Ga3PAs2 [I-4m2]
functional: HSE06
calculated bandgap: 1.82 eV

B1 zirconium nitride, uniaxial strain ∥ [111]: +3%
functional: vdW-DF3-opt1
average DOS within approximately ±0.2 eV of the Fermi level: 0.333 states/eV per atom
mean Fermi velocity ⟨vF⟩: 9.800 10⁵ m/s
E(ε) − E(0): 10.44 meV per atom
uniaxial stress σ (positive in tension): 9.598 GPa

Pt7Ni2 [P-31m], (11-20) plane strained biaxially by +0.8%
functional: EV93
average DOS within approximately ±0.2 eV of the Fermi level: 1.423 states/eV per atom
spin polarisation of the electronic states near the Fermi level: -47.77 %
maximum spin magnetic moment on a single atom: 1.003 μB

Na2Ga2OSe3 [C2]
functional: SevenNet-0 (machine-learned potential)
volume: 23.2 A^3/atom